DFT results

We ran HSE06 hybrid DFT on a silicon vacancy close to the interface between a SiO2 overlayer and 4H-SiC(1-100) (4-fold C-coordinated site in 4H-SiC, 3.8 Å away from interface 2) (remark: one site in one model; shallow levels aren't counted; the defect moves or rebonds away from this site) and found that its trap charge state in equilibrium with EF at Ev of 4H-SiC is 2 e and its q(EF = EC), 4H-SiC is -3 e.